DFT results

When VBiO4 (0 1 0) (Pbcn) (film 5.9 angstroms in thickness) is calculated with rMS-RPBEl, the valence band maximum below the vacuum level is 7.40 eV.
We ran r2SCAN on HgAg2SiSe4 (1 0 0) (I-42m) (film 8.8 angstroms in thickness) and found that its valence band maximum below the vacuum level is 5.78 eV.